First-principles data

crystal; case; theory; remark; result
an adlayer of Me-amd on Al/Cu-terminated η2-CuAl(001) (axes b < c < a); 1.48 nm² cell, Me-amd: N,N'-dimethylacetamidinate; optB88-vdW//rev-vdW-DF2; "not checked against measurements; a forced packing, past saturation"; ΔEf per adsorbate at θ = 4.1 nm⁻² (ref. CH₄(g), NH₃(g), H₂(g)) 2.83 eV
CH₃O-covered Rh(100); 1.16 nm² surface supercell; RPBE//rev-vdW-DF2; "the surface itself rearranges; at best metastable in rev-vdW-DF2; a forced packing, past saturation"; ΔEf per adsorbate at θ = 12.0 nm⁻² (ref. CH₄(g), H₂O(g), H₂(g)) 2.79 eV
Al-terminated D023-ZrAl₃(110) covered by a NH₂ adlayer; 1.47 nm² surface supercell; rev-vdW-DF2; not checked against measurements; "ΔEf per adsorbate at 0.7 nm^-2 vs. NH₃(g) and H₂(g), mean -1.52 eV; ΔEf per adsorbate at 2.0 nm^-2 vs. NH₃(g) and H₂(g), mean -1.49 eV; ΔEf per adsorbate at 4.1 nm^-2 vs. NH₃(g) and H₂(g), mean -1.18 eV; ΔEf per adsorbate at 6.1 nm^-2 vs. NH₃(g) and H₂(g), mean -1.00 eV"
an adlayer of atomic Si on Al/Cu-terminated θ-CuAl2(101); 1.41 nm² cell; rev-vdW-DF2; not checked against measurements; "ΔEf per adsorbate at 0.7 nm^-2 vs. SiH₄(g) and H₂(g), mean -0.05 eV; ΔEf per adsorbate at 4.3 nm^-2 vs. SiH₄(g) and H₂(g), mean -0.35 eV"